First-principles data

formula; space group; system; theory; remark; result
β-gallia; C2/m; V_{O}-S_{O} associate, charge +2, on the O site with 4 Ga at 1.87 to 2.07 Å and the O site with 3 Ga at 1.84 to 1.94 Å; r²SCAN; such values missed their lab check; "O 1s initial-state CLS (binding-energy scale, perfect-crystal reference) of one atom at a distance of 2.4 Å from the defect centre 0.83 eV; O 1s initial-state CLS (binding-energy scale, perfect-crystal reference) of one atom at a distance of 2.7 Å from the defect centre 0.50 eV; O 1s initial-state CLS (binding-energy scale, perfect-crystal reference) of one atom at a distance of 2.8 Å from the defect centre 0.62 eV; O 1s initial-state CLS (binding-energy scale, perfect-crystal reference) of one atom at a distance of 3.1 Å from the defect centre 1.21 eV; initial-state ΔBE(O 1s) w.r.t. perfect crystal (one atom at r = 3.5 Å from defect center, 3rd highest value of 3 site types at this r) 0.39 eV; initial-state O 1s core-level binding energy shift relative to the pristine crystal for an atom 3.5 Å from the defect center (2nd highest value among 3 inequivalent site types at that distance) 0.72 eV"
indium gallium zinc oxide; P2/m; Sn_{Ga}-Al_{Ga} associate, Ga and Zn ordered in rows, charge +1; r²SCAN; such values missed their lab check; "O 1s initial-state CLS (binding-energy scale, perfect-crystal reference) of one atom at a distance of 0.9 Å from the defect centre 0.61 eV; O 1s initial-state CLS (binding-energy scale, perfect-crystal reference) of one atom at a distance of 2.4 Å from the defect centre 0.04 eV; O 1s initial-state CLS (binding-energy scale, perfect-crystal reference) of one atom at a distance of 2.5 Å from the defect centre 0.06 eV; O 1s binding energy shift from the defect-free crystal in the initial-state approximation, for one atom 2.6 Å from the defect centre (lower value of 2 site types at this distance) 0.35 eV; oxygen 1s initial-state chemical shift in binding energy, referenced to the perfect lattice and averaged over the 2 atoms in the higher-valued of 2 distinct sets lying 2.6 Å from the centre of the defect 0.76 eV; O 1s initial-state CLS (binding-energy scale, perfect-crystal reference) of one atom at a distance of 2.7 Å from the defect centre 1.03 eV"